the transition state for diffusion of N into the Si-terminated C49-TiSi2(021) surface (axes a < c < b, 1.2 N atoms/nm², between its most stable site on the surface and that up to 2.37 Å deep) was studied in rev-vdW-DF2 (remark: the real surface would probably be partly covered by its own adatoms), where its largest displacement of a host atom equals 0.52 Å and its strain energy of the host lattice equals 1.11 eV.